Computed values

When orthorhombic CaZrO$_3$ is calculated with HSE06, the calculated minimum direct band gap is 5.68 eV and the D$_{calc}$ is 4.63 g/cm³. When it is measured, the density is 4.621 g/cm³ (perovskite type, X-ray cell volume).

We ran HSE06 on LiZnSb (F$\bar{4}$3m) and found that its heat of formation is -0.46 eV atom⁻¹.

When HfZrO$_4$ (P2$_1$/c) is calculated with GW (G₀W₀@r²SCAN), the calculated E$_{gap}$ is 5.98 eV.

We ran LDA against the same mixture on Zr$_2$CuSb$_3$ (P$\bar{4}$m2) (compare: mixture) and found that its ΔE$_{LDA}$ vs. competing-phase mixture is 68 meV/atom.